Computed values

- bare TiN(100), reaction MoOF4 → MoOF3* + F* at a full inhibitor layer of acetylacetone (enol) (bound by Hacac → C5H7O2* + ½ H2; 3.4 per nm²), less one molecule per cell,, 1.78 nm² cell, gas at 10 Pa: transition-state theory on rev-vdW-DF2//r2SCAN+rVV10 (remark: not checked against measurements; with estimated vibrations) Arrhenius activation energy of the reaction from the adsorbed state at 400 °C 0.19 eV, log10(k/s⁻¹) from the adsorbed state at 400 °C 11.8, base-10 logarithm of the reverse rate coefficient in s⁻¹ at 400 °C -1.2
- a-Si<sub>3</sub>N<sub>4</sub> surface bearing 4.3 NH<sub>2</sub> groups and 4.3 NH groups per nm², reaction Ge2H6 → Ge2H5* + H* (with the H going to the surface's N, opening one of the surface's Si-N bonds), in-plane cell area 1.16 nm², pressure of the gas 10 Pa: transition-state theory on ωB97M-V//r2SCAN+rVV10 (remark: r2SCAN+rVV10 missed its lab check on sticking probabilities; its edge-sharing tetrahedra may be unusually reactive; one patch of a glass that a learned potential made; the slab has a lower form; with estimated vibrations) Arrhenius activation energy of the reaction from the adsorbed state at 250 °C 1.01 eV, log10(k/s⁻¹) from the adsorbed state at 250 °C 3.1, base-10 logarithm of the reverse rate coefficient in s⁻¹ at 250 °C 8.3, log10 of the site-normalised forward rate (s⁻¹) at 250 °C, reverse step neglected -4.2
- Mo (110), bare, reaction iPrOH → OiPr* + H* (by O-H scission; iPrOH = isopropanol), in-plane cell area 1.12 nm², pressure of the gas 10 Pa: transition-state theory on r2SCAN+rVV10 (remark: this method missed its lab check on sticking probabilities) Arrhenius activation energy of the reaction from the adsorbed state at 250 °C 0.14 eV, log₁₀ of the Arrhenius prefactor for the surface reaction starting from the adsorbed state, in s⁻¹, at 250 °C 13.0, log10(k/s⁻¹) from the adsorbed state at 250 °C 11.6, base-10 logarithm of the reverse rate coefficient in s⁻¹ at 250 °C -4.9, log10 of the probability of reaction per gas-surface collision at 250 °C 0.0
- methylated amorphous SiO2 (a model of SiOCH), with 2.8 Si-CH3 and 1.4 OH per nm², reaction O-H* + SiMe2(C2H4CF3)(NMe2) → O-SiMe2(C2H4CF3)* + HNMe2 (SiMe2(C2H4CF3)(NMe2) = (dimethylamino)dimethyl(3,3,3-trifluoropropyl)silane), 1.45 nm² cell, gas at 10 Pa: transition-state theory on r2SCAN+rVV10 (remark: this method missed its lab check on sticking probabilities; one patch of a glass that a learned potential made; the slab may have a lower form) Arrhenius activation energy of the reaction from the adsorbed state at 250 °C 0.55 eV, log₁₀ of the Arrhenius prefactor for the surface reaction starting from the adsorbed state, in s⁻¹, at 250 °C 11.3, log10(k/s⁻¹) from the adsorbed state at 250 °C 6.0, base-10 logarithm of the reverse rate coefficient in s⁻¹ at 250 °C -1.3, log10 of the probability of reaction per gas-surface collision at 250 °C -4.8